Calculated properties

| Formula | Symmetry | Method | Computed E_gap [eV] |
|---|---|---|---|
| CaLa2VO6 | R-3 | DFT-HSE06 | 2.85 |